Computed values

r²SCAN run on rhombohedral ordered AlP₀.₅As₀.₂₅Sb₀.₂₅ in #160, (11-20) slab, d_slab = 6.1 Å finished: average nearest-neighbor distance = 2.392 Å, height difference between the highest and lowest nuclei in the film = 4.970 Å, shortest nearest-neighbor distance = 2.314 Å
GGA-PBEsol run on hexagonal HfN in #194, (10-10) slab, d_slab = 8.1 Å finished: average nearest-neighbor distance = 2.195 Å, height difference between the highest and lowest nuclei in the film = 6.773 Å, shortest nearest-neighbor distance = 2.161 Å
GGA-PBEsol run on Ni3Sn in P63/mmc, (0001) surface, 6.3 Å film finished: average nearest-neighbor distance = 2.525 Å, height difference between the highest and lowest nuclei in the film = 4.502 Å, shortest nearest-neighbor distance = 2.499 Å
r²SCAN run on wurtzite ZnSe in P63mc, (10-10) surface, 14.0 Å film finished: average nearest-neighbor distance = 2.411 Å, height difference between the highest and lowest nuclei in the film = 11.95 Å, shortest nearest-neighbor distance = 2.327 Å
GGA-PBEsol run on hexagonal CuIr in #187, (11-20) slab, d_slab = 8.0 Å finished: average nearest-neighbor distance = 2.525 Å, height difference between the highest and lowest nuclei in the film = 6.414 Å, shortest nearest-neighbor distance = 2.510 Å
GGA-PBE run on In5AsSb4 in I-4m2, (100) surface, 9.3 Å film finished: average nearest-neighbor distance = 2.805 Å, height difference between the highest and lowest nuclei in the film = 7.766 Å, shortest nearest-neighbor distance = 2.654 Å
PBE+D3(BJ) run on monoclinic ordered Sb₂Se₁.₅Te₁.₅ in #6, two-dimensional crystal, 2L finished: average nearest-neighbor distance = 2.764 Å, geometric thickness (center to center of the outermost atoms) = 24.26 Å, mean layer spacing = 12.40 Å
GGA-PBEsol run on MgZn3O4 in Amm2, (010) surface, 3.9 Å film finished: average nearest-neighbor distance = 1.901 Å, height difference between the highest and lowest nuclei in the film = 2.706 Å, shortest nearest-neighbor distance = 1.855 Å
r²SCAN run on TlAlPAs in P3m1, (11-20) surface, 6.2 Å film finished: average nearest-neighbor distance = 2.440 Å, height difference between the highest and lowest nuclei in the film = 4.903 Å, shortest nearest-neighbor distance = 2.327 Å
PBE+D3(BJ) run on monoclinic ordered Zr₀.₅Ti₀.₅Se₂ in #10, two-dimensional crystal, 1 monolayer finished: average nearest-neighbor distance = 2.592 Å, geometric thickness (center to center of the outermost atoms) = 3.215 Å, a-axis length = 3.619 Å, b-axis lattice constant = 6.268 Å
GGA-PBEsol run on TaW, (100) surface slab, about 11 Å thick, with ruthenium in place of the outermost tungsten finished: average nearest-neighbor distance = 2.671 Å, geometric thickness (center to center of the outermost atoms) = 9.396 Å, distance from a substituted site to the nearest host atom in the film = 2.589 Å
GGA-PBE run on hexagonal MnTe in #194, (11-20) slab, d_slab = 8.4 Å (remark: not the ground state) finished: average nearest-neighbor distance = 2.759 Å, height difference between the highest and lowest nuclei in the film = 6.950 Å, shortest nearest-neighbor distance = 2.730 Å